DFT results

Within DD-PBE0 on HSE06 geometries, Fe on Ga's site next to Li on Ga's site in β-Ga2O3 (space group C2/m) (charge +1, spin 3, on the Ga site with 4 O at a mean 1.84 Å and the Ga site with 6 O at a mean 2.00 Å, about C1 symmetry, nucleus: O with 1 Fe at 1.71 Å, 1 Li at 1.96 Å and 1 Ga at 2.04 Å, 1.71 Å from the atom with the most spin) is found to have a ¹⁷O isotropic hyperfine coupling constant of -5.30 MHz, an axial component of the ¹⁷O hyperfine tensor, (A∥ − A_iso)/2 of 7.70 MHz, an eQV_zz/h at the ¹⁷O nucleus of -7.39 MHz and a spin-up minus spin-down electron count in the atom's Voronoi cell of 0.078 electrons. The Nb-C pair (NbZr–CO) in baddeleyite (zirconium(IV) oxide) (charge 0, spin 1/2, on the O site with 4 Zr at a mean 2.21 Å, about C1 symmetry, nucleus: O with 3 Zr at 2.05 to 2.17 Å, 2.95 Å from the atom with the most spin) was studied in r2SCAN on HSE06 geometries (remark: this charge is never the stable one; in a test radical the isotropic part was over 25% off the all-electron value), where its ¹⁷O isotropic hyperfine coupling constant equals -7.84 MHz and its axial component of the ¹⁷O hyperfine tensor, (A∥ − A_iso)/2 equals -3.62 MHz. Within DFT-HSE06, the Nb-Lu pair (NbHf–LuHf) in monoclinic hafnium(IV) oxide (charge -1, spin 1/2, about C1 symmetry, nucleus: O with 1 Hf at 2.01 Å, 1 Nb at 2.02 Å and 1 Lu at 2.25 Å, 2.02 Å from the atom with the most spin) is found to have a ¹⁷O isotropic hyperfine coupling constant of 3.24 MHz, an axial component of the ¹⁷O hyperfine tensor, (A∥ − A_iso)/2 of -4.90 MHz, an eQV_zz/h at the ¹⁷O nucleus of -1.87 MHz, a nuclear quadrupole coupling asymmetry η of 0.84, a spin-up minus spin-down electron count in the atom's Voronoi cell of 0.039 electrons and a Np↑ − Np↓ in the atom's PAW sphere of 0.010 electrons. The Ti-N pair (TiMg–NO) in magnesium monoxide (charge -1, spin 1, about C2 symmetry, nucleus: O with 5 Mg at 2.03 to 2.14 Å and 1 Ti at 2.19 Å, 2.19 Å from the atom with the most spin, mean of 2 alike) was studied in r2SCAN on HSE06 geometries (remark: in a test radical the isotropic part was over 25% off the all-electron value), where its ¹⁷O isotropic hyperfine coupling constant equals -1.50 MHz and its axial component of the ¹⁷O hyperfine tensor, (A∥ − A_iso)/2 equals -1.56 MHz. Within DD-PBE0 on HSE06 geometries, Zn on Sn's site in rutile SnO2 (space group P42/mnm) (charge +1, spin 3/2, about Cs symmetry, nucleus: O with 2 Sn at 2.18 to 2.19 Å and 1 Zn at 2.28 Å, 2.88 Å from the atom with the most spin) (remark: a lower, rearranged state exists) is found to have a ¹⁷O isotropic hyperfine coupling constant of -16.4 MHz, an axial component of the ¹⁷O hyperfine tensor, (A∥ − A_iso)/2 of -44.0 MHz, an eQV_zz/h at the ¹⁷O nucleus of -13.7 MHz and a spin-up minus spin-down electron count in the atom's Voronoi cell of 0.928 electrons. Within DFT-HSE06, the W-La pair (WHf–LaZr) in ordered Hf0.5Zr0.5O2 (space group Pc, no. 7) (polar orthorhombic phase, Hf and Zr in alternate (001) planes, charge 0, spin 1/2, about C1 symmetry, nucleus: O with 1 W at 1.98 Å, 2 Zr at 2.15 to 2.27 Å and 1 Hf at 2.38 Å, 1.98 Å from the atom with the most spin) is found to have a ¹⁷O isotropic hyperfine coupling constant of 1.46 MHz, an axial component of the ¹⁷O hyperfine tensor, (A∥ − A_iso)/2 of -4.63 MHz, an eQV_zz/h at the ¹⁷O nucleus of -2.56 MHz, a nuclear quadrupole coupling asymmetry η of 0.70, a spin-up minus spin-down electron count in the atom's Voronoi cell of 0.028 electrons and a Np↑ − Np↓ in the atom's PAW sphere of 0.004 electrons. Within DFT-HSE06, a La-for-Hf substitution (LaHf) in hafnium(IV) silicate (space group I4_1/amd, no. 141) (charge +1, spin 1, about C1 symmetry, nucleus: O with 1 Si at 1.60 Å, 1 Hf at 2.12 Å and 1 La at 2.44 Å, 2.41 Å from the atom with the most spin) (remark: the defect's images may have set the spin's place) is found to have a ¹⁷O isotropic hyperfine coupling constant of -2.76 MHz, an axial component of the ¹⁷O hyperfine tensor, (A∥ − A_iso)/2 of -8.18 MHz, an eQV_zz/h at the ¹⁷O nucleus of 3.61 MHz, a nuclear quadrupole coupling asymmetry η of 0.54, a spin-up minus spin-down electron count in the atom's Voronoi cell of 0.090 electrons and a s-projected spin magnetization within the atom's PAW sphere of 0.001 electrons. Within r2SCAN on HSE06 geometries, the N-N pair (NO–NO) in C-type yttrium sesquioxide (charge +2, spin 1, about C2 symmetry, nucleus: O with 4 Y at 2.18 to 2.37 Å, 3.45 Å from the atom with the most spin, mean of 2 alike) (remark: in a test radical the isotropic part was over 25% off the all-electron value) is found to have a ¹⁷O isotropic hyperfine coupling constant of -0.97 MHz and an axial component of the ¹⁷O hyperfine tensor, (A∥ − A_iso)/2 of -0.73 MHz. The Mg-Ga pair (MgAl–GaAl) in sapphire (aluminum(III) oxide) (charge +2, spin 3/2, about C1 symmetry, nucleus: O with 3 Al at 1.90 to 1.99 Å, 2.69 Å from the atom with the most spin, the higher in isotropic coupling's size of 2 such) was studied in DFT-HSE06, where its ¹⁷O isotropic hyperfine coupling constant equals -18.3 MHz, its axial component of the ¹⁷O hyperfine tensor, (A∥ − A_iso)/2 equals -40.4 MHz, its eQV_zz/h at the ¹⁷O nucleus equals -12.6 MHz, its nuclear quadrupole coupling asymmetry η equals 0.14, its spin-up minus spin-down electron count in the atom's Voronoi cell equals 0.801 electrons and its s-projected spin magnetization within the atom's PAW sphere equals 0.013 electrons. Within PBEsol on HSE06 geometries, a Ni-for-Ti substitution (NiTi) in anatase titanium(IV) oxide (charge -1, spin 1/2, about D2d symmetry, nucleus: O with 2 Ti at 1.86 to 1.93 Å and 1 Ni at 1.98 Å, 1.98 Å from the atom with the most spin, mean of 4 alike) is found to have a ¹⁷O isotropic hyperfine coupling constant of -43.6 MHz, an axial component of the ¹⁷O hyperfine tensor, (A∥ − A_iso)/2 of -7.71 MHz, an eQV_zz/h at the ¹⁷O nucleus of -3.11 MHz and a spin-up minus spin-down electron count in the atom's Voronoi cell of 0.049 electrons. Within PBEsol on HSE06 geometries, interstitial N (N_i) in zinc monoxide (charge 0, spin 1/2, about Cs symmetry, nucleus: O with 4 Zn at 1.95 to 1.98 Å, 2.99 Å from the atom with the most spin, mean of 2 alike) is found to have a ¹⁷O isotropic hyperfine coupling constant of -6.70 MHz, an axial component of the ¹⁷O hyperfine tensor, (A∥ − A_iso)/2 of -1.67 MHz, an eQV_zz/h at the ¹⁷O nucleus of 1.13 MHz and a spin-up minus spin-down electron count in the atom's Voronoi cell of 0.010 electrons. The H-Al pair (H_i–Al_Si) in zircon (ZrSiO4) (charge +1, spin 1/2, about C1 symmetry, nucleus: O with 1 Si at 1.63 Å and 2 Zr at 2.13 to 2.34 Å, 2.68 Å from the atom with the most spin) was studied in PBEsol on HSE06 geometries, where its ¹⁷O isotropic hyperfine coupling constant equals -5.38 MHz, its axial component of the ¹⁷O hyperfine tensor, (A∥ − A_iso)/2 equals -12.1 MHz, its eQV_zz/h at the ¹⁷O nucleus equals 2.42 MHz and its spin-up minus spin-down electron count in the atom's Voronoi cell equals 0.076 electrons. Within PBEsol on HSE06 geometries, vanadium (V, which isn't a vacancy) on Ti's site in tetragonal SrTiO3 (space group I4/mcm) (charge 0, spin 1/2, about C1 symmetry, nucleus: O with 1 V at 1.93 Å, 1 Ti at 1.96 Å and 2 Sr at 2.67 to 2.73 Å, 1.93 Å from the atom with the most spin) (remark: some of the distortion may be the host's own) is found to have a ¹⁷O isotropic hyperfine coupling constant of 3.13 MHz, an axial component of the ¹⁷O hyperfine tensor, (A∥ − A_iso)/2 of -3.99 MHz, an eQV_zz/h at the ¹⁷O nucleus of -1.81 MHz and a spin-up minus spin-down electron count in the atom's Voronoi cell of 0.022 electrons. Within r2SCAN on HSE06 geometries, interstitial O next to interstitial O in hexagonal La2O3 (space group P-3m1) (charge -1, spin 1/2, about C1 symmetry, nucleus: O with 4 La at 2.34 to 2.42 Å and 1 O at 2.49 Å, 2.49 Å from the atom with the most spin) (remark: this charge is never the stable one; in a test radical the isotropic part was over 25% off the all-electron value) is found to have a ¹⁷O isotropic hyperfine coupling constant of -23.5 MHz and an axial component of the ¹⁷O hyperfine tensor, (A∥ − A_iso)/2 of -18.3 MHz. Within PBEsol on HSE06 geometries, the Zr-Zr pair (ZrSi–ZrSi) in low quartz (silicon(IV) oxide) (charge -1, spin 1/2, about C1 symmetry, nucleus: O with 2 Si at 1.61 to 1.62 Å, 3.58 Å from the atom with the most spin) (remark: a lower, rearranged state exists) is found to have a ¹⁷O isotropic hyperfine coupling constant of -15.7 MHz, an axial component of the ¹⁷O hyperfine tensor, (A∥ − A_iso)/2 of -0.80 MHz, an eQV_zz/h at the ¹⁷O nucleus of -4.96 MHz and a spin-up minus spin-down electron count in the atom's Voronoi cell of 0.023 electrons.